{"formula": "ordered Mg0.625Zn0.375S", "sg": "Pm", "xc": "PET-OMAD-S (machine-learned potential)", "enthalpy of formation [eV per atom]": -1.19}